Simulation summary

A two-dimensional crystal of Sb2SeTe2 (in-plane εxx = εyy = -0.5%) was studied in HSE06@PBE, where its calculated minimum vertical band gap equals 1.272 eV.
TaSeS [No. 187] was studied in DFT-PBE (remark: doubtful: it includes the strain energy of another functional's geometry), where its heat of formation equals -0.90 eV per atom.
Within LDA (VWN), γ-TiCu is found to have a N(E) within ~0.2 eV of EF of 0.621 states/eV per atom and an average Fermi velocity of 3.669 10⁵ m/s.
MnSnTa2O8 [No. 12] was studied in PET-OMat-S (machine-learned potential), where its bulk modulus equals 57 GPa.
ordered BaZr0.5Ti0.5O3 [No. 123] (-1.6% (100) biaxial strain) was studied in rigid-ion Morse (force field), where its elastic strain energy equals 7.973 meV/atom and its direction-averaged in-plane stress σip (positive for tension) equals -5.949 GPa.
4H-SiC (-1.2% (0001) biaxial strain) was studied in DFT-PBEsol, where its average electron effective mass equals 0.34 mₑ. Experimentally, unstrained SiC (4H, P63mc) has an electron mass of 0.4 m_e (per valley with 3 valleys, used for Richardson constant on (0001)).
Within PET-OMat-S (machine-learned potential), Ge3Si5 [Pm] is found to have a heat of formation of 0.02 eV per atom.
MoAl2 [P4/mmm] (-1.5% biaxial strain in the (001) plane) was studied in DFT-PBE, where its frequency of the lowest Γ-point optical mode (negative values denote imaginary frequencies) equals 153.1 1/cm.